[vdW-DF2] Mo(C6H6)2 adsorbed on the clean Mo(110) surface, associative (non-dissociative) adsorption at 0.89 nm⁻² (remark: partly dissociated, with a bond stretched by over 18%): shortest bond from adsorbate Mo to surface Mo = 2.55 Å